MgPt5Si (P4/mmm) by r2SCAN => E_f -0.69 eV/atom
Hf3Ni3Sb4 (I-43d) by HSE06+D3 => E_f -0.82 eV/atom
Ce4Ge2Bi (I-42d) by r2SCAN+rVV10 => E_f -0.89 eV/atom
Hf2CdN (Cmcm) by r2SCAN => E_f -1.01 eV/atom